First-principles data

Formula	Space group	System	Method	Remark	Net spin moment of the cell [μB]	Largest spin moment on one atom [μB]
SnPtO4	I4_1md	iron dopant on a platinum site, doped with 12.5% iron	DFT-r2SCAN	doubtful: the moment doesn't fit the electron count, so bands are partly filled on this k-mesh	5.826	4.035
zinc-blende SiGe	F-43m	Rh substituting for Si, 1 in 16	RS-DDH	doubtful	0.500	0.161
Li4NpO5	I4/m	neutral interstitial lithium, supercell size: 30 atoms	PBEsol+U	-	4	1.712
MnSe2O5	C2/c	neutral manganese vacancy defect, supercell size: 32 atoms	r2SCAN+rVV10	-	13	4.293
cinnabar-type HgSe	P3221	Mo substituting for Hg, 1 in 12	DFT (LDA)	doubtful: the moment doesn't fit the electron count, so bands are partly filled on this k-mesh	2.222	2.119
KBiSeTe	R3m	phosphorus dopant on a selenium site, 1 out of 7	DFT-PBEsol	doubtful: the moment doesn't fit the electron count, so bands are partly filled on this k-mesh	0.501	0.122
BaSrSiO4	P2_1/m	neutral barium vacancy defect, supercell size: 28 atoms	N12	-	2	0.445
cubic BaZrO3	Pm-3m	Ir substituting for Zr, 1 in 8	r2SCAN+rVV10	-	1	0.527
rhombohedral graphite (C)	R-3m	Cl substituting for C, 1 in 50	rVV10	doubtful: the moment doesn't fit the electron count, so bands are partly filled on this k-mesh	0.556	0.058
TiMo3S2Te6	Pm	iron dopant on a molybdenum site (next to 2 S and 4 Te), 1 out of 6	HISS	-	1.879	3.233
SiO2	P1	neutral B interstitial, 24-atom cell	PBEsol+D3(BJ)	-	1	0.340
ordered ZnS0.5Se0.25Te0.25	I-4	arsenic dopant on a selenium site, 1 out of 5	DFT-r2SCAN	-	1	0.271